Calculated properties

| Crystal | Symmetry | Case | Method | Remark | Result |
|---|---|---|---|---|---|
| Ge1 Pt6 Si2 | P-6, No. 174 | - | PBEsol | - | cell volume per atom 15 A^3/atom |
| Hf3Ti2Ga3 | P63/mcm | neutral Ga-on-Hf antisite, 32-atom cell, from the pure elements | r²SCAN | doubtful: it includes the strain energy of another functional's geometry | energy of formation 1.3 eV |
| C2 Si1 Ti1 | P63mc, No. 186 | - | LDA | doubtful: it includes the strain energy of another functional's geometry | formation energy from the elements -0.1 eV per atom |
| Hg2Zn3S5 | R3m | (11-20) surface, 7.8 Å film | HSEsol | - | calculated VBM–CBM gap 2.4 eV |
| Ni1 Pd1 Si2 | Pmn21, No. 31 | - | LDA | doubtful | average DOS within approximately ±0.2 eV of the Fermi level 0.239 states/eV per atom |
| CdMgTe2 | P3m1 | Sb substituting for Te (next to 1 Cd and 3 Mg), 1 in 18 | r²SCAN | doubtful: it includes the strain energy of another functional's geometry | ΔE_sub 2.4 eV |
| C1 Ti2 | Fd-3m, No. 227 | (001) facet, t_film = 6.4 Å | LDA | - | surface energy σ 2.4 J m⁻² |
| N3 Nb1 Ta2 | P-6m2, No. 187 | substitutional O impurity at the N site (next to 3 Nb and 3 Ta), 1 out of 12 | PBE | - | a 2.954 Å; c-axis length 8.702 Å; doped-site bond distance d_avg, averaged over the 6 nearest neighbours 2.262 Å; relative change in mean atomic volume 0.208 % |
| orthorhombic MgSiN2 | Pna21 | neutral N vacancy (site 1 of 2), 32-atom cell | PBEsol | - | cell spin magnetic moment 1 Bohr magnetons; largest local spin magnetic moment μ_spin 0.063 Bohr magnetons |
| Ag2 Cd1 Mg1 | Fm-3m, No. 225 | neutral antisite Cd on the Mg sublattice, 32-atom host supercell, chemical potentials taken from the elemental phases | rev-vdW-DF2 | doubtful: it includes the strain energy of another functional's geometry | energy of formation 0.5 eV |
| Th2Cu | I4/mcm | (101) surface, 11.1 Å film | PET-MAD-S 1.6 (machine-learned potential) | - | surface energy σ 1.3 J m⁻² |
| InF3 | R-3c | (11-20) surface, 5.4 Å film | r2SCAN+D4 | - | ionization potential 10.1 eV |
| alpha-SnO | P4/nmm, No. 129 | isolated sheet, number of layers: 3 | optB88-vdW | - | cleavage energy E_cl 0.5 J m⁻² |
| Br1 Cl2 Cs2 I3 Sn1 | Cm, No. 8 | - | HSE06 | - | calculated VBM–CBM gap 1.6 eV |
| Cr1 O4 Re1 | P-43m, No. 215 | - | WC | - | calculated VBM–CBM gap 0.0 eV |
| Mo1 N2 Ti3 | Imm2, No. 44 | (010) facet, t_film = 4.1 Å | r²SCAN | - | vacuum work function 3.3 eV |
| theta-Al2O3 | - | (100) facet, t_film = 17.4 Å | HSE06@PBE | - | ionization potential 8.2 eV |
| Nb1 S2 Te2 W1 | - | substitutional Ta impurity at the Nb site in a sheet, Ta doping level: 16.7% | r²SCAN | - | thickness d from the bottommost to the topmost atom 3.369 Å; doped-site bond distance d_avg, averaged over the 6 nearest neighbours 2.620 Å; relative change in area per atom -0.136 % |
| Pt4 S3 Se3 Te2 | Pm, No. 6 | - | PBE+D3(BJ) | - | a 4.944 Å; b-axis lattice constant 3.764 Å; c-axis length 13.01 Å |
| Ni1 Pt1 Si2 | Pmn21, No. 31 | (100) facet, t_film = 3.5 Å | LDA | - | surface energy σ 1.7 J m⁻² |
| Ge1 Se4 Sn1 | P2/m, No. 10 | isolated sheet, number of layers: 1 | optB86b-vdW | - | ionization potential 5.9 eV |
| CuPt-ordered In2PAs | - | neutral As vacancy, 28-atom host supercell, chemical potentials taken from the elemental phases | PBE | - | energy of formation 2.3 eV |
| S2 Si1 | - | (110)-oriented slab, thickness ~14 Å, Se replacing the outermost S atoms | HSE06 | - | ionization potential 7.0 eV |
| Al1 As1 | - | (110) facet, t_film = 4.1 Å | PBE+D3(BJ) | - | surface energy σ 0.8 J m⁻² |